DFT results

Ti4Au5C3 [P63/mmc] by r2SCAN -> mean atomic volume 14.0 Å³/atom
Cu16CdGa15Se16S15At [P1] by PBEsol -> mean atomic volume 20.3 Å³/atom
Sc3Zr4CuSi5AsS5 [Cmcm] by r2SCAN -> mean atomic volume 17.5 Å³/atom
Li2CaZrF8 [P-1] by HSE06 -> mean atomic volume 13.2 Å³/atom
TaCuTl2Te4 [C2/c] by r²SCAN+rVV10 -> mean atomic volume 32.4 Å³/atom
TlSbO4 [P2/c] by r2SCAN -> mean atomic volume 13.0 Å³/atom
PtIrNi2 [P4/mmm] by r2SCAN -> mean atomic volume 12.8 Å³/atom
Al3BO6 [P21/m] by r2SCAN -> mean atomic volume 10.2 Å³/atom